Crystal & Space group & System & Theory & Remark & Result \\
\hline
ordered Hf$_{0.25}$Ti$_{0.75}$N & Pmmm, orthorhombic & v$_{\mathrm{N}}^{×}$ (site 2 of 3), calculated in a cell of 32 atoms & GGA-PBEsol & - & density of states within about 0.4 eV of the Fermi energy 0.396 states/eV per atom \\
Sr2NbTiO6 & P4/mmm & - & PBEsol+U & - & density of states within about 0.4 eV of the Fermi energy 0.216 states/eV per atom \\
Nb2WVO8 & P2/m & - & GGA-PBEsol & doubtful: the cell's symmetry or starting geometry may have kept it from a lower structure & density of states within about 0.4 eV of the Fermi energy 0.482 states/eV per atom; spin polarization near the Fermi level 26.39 %; maximum local spin moment 1.289 Bohr magnetons \\
Bi1 S1 Sc1 Te2 & R3m, rhombohedral & Te$_{\mathrm{Bi}}^{×}$ (site 2 of 2), calculated in a cell of 30 atoms & LDA & - & density of states within about 0.4 eV of the Fermi energy 0.234 states/eV per atom \\
In1 Pd1 & P4/mmm, tetragonal & Hg$_{\mathrm{In}}$, +1% equibiaxial strain parallel to (001), Hg doping level 6.25% & GGA-PBE & doubtful & density of states within about 0.4 eV of the Fermi energy 0.395 states/eV per atom \\
In4PAsSb2 & Cm & under +3% of biaxial strain in the (001) plane (on the ordered crystal's own axes) & LDA & - & density of states within about 0.4 eV of the Fermi energy 0.085 states/eV per atom \\
bcc Ti & - & - & r²SCAN & - & density of states within about 0.4 eV of the Fermi energy 2.165 states/eV per atom \\
C2 Si3 & R3m, rhombohedral & B$_{\mathrm{C}}$ (site 4 of 4), B doping level: 25% & GGA-PBEsol & - & density of states within about 0.4 eV of the Fermi energy 0.214 states/eV per atom \\
1T-TiS$_{2}$ & - & v$_{\mathrm{S}}^{×}$, calculated in a cell of 27 atoms & r2SCAN+rVV10 & doubtful & density of states within about 0.4 eV of the Fermi energy 0.348 states/eV per atom \\
Hg1 Li4 Rh2 Si1 & R3m, rhombohedral & In$_{\mathrm{Si}}$, site fraction 1/4 & GGA-PBEsol & - & density of states within about 0.4 eV of the Fermi energy 0.365 states/eV per atom \\
C5 Nb2 Si3 & Imm2, orthorhombic & B$_{\mathrm{C}}$ (site 3 of 3), B doping level: 4% & r2SCAN+D3(BJ)-ATM & doubtful: the cells may differ in a second way, such as a distortion that only some of them made, so their differences needn't come from the stated change & density of states within about 0.4 eV of the Fermi energy 0.349 states/eV per atom \\
hexagonal close-packed Ru & - & C$_{\mathrm{i}}^{×}$, calculated in a cell of 36 atoms & rev-vdW-DF2 & - & density of states within about 0.4 eV of the Fermi energy 0.760 states/eV per atom \\
C4 Nb1 Si3 & R3m, rhombohedral & - & LAK & doubtful: the average over energy may be far from the value at the Fermi level itself, and can even change the other way & density of states within about 0.4 eV of the Fermi energy 0.252 states/eV per atom \\
L12 FeCu$_{3}$ & - & - & LDA & not the ground state; doubtful & density of states within about 0.4 eV of the Fermi energy 1.168 states/eV per atom; spin polarization near the Fermi level -79.26 % \\
As1 Ga2 N1 & R3m, rhombohedral & S$_{\mathrm{N}}$, site fraction 1/7 & GGA-PBE & - & density of states within about 0.4 eV of the Fermi energy 0.126 states/eV per atom \\
Cr1 Hf1 O6 Sr2 & Fm-3m, cubic & Sb$_{\mathrm{Cr}}$, site fraction 1/4 & GGA-PBEsol & - & density of states within about 0.4 eV of the Fermi energy 0.249 states/eV per atom; spin polarization near the Fermi level 100 %; cell spin magnetic moment 7 Bohr magnetons; maximum local spin moment 2.147 Bohr magnetons \\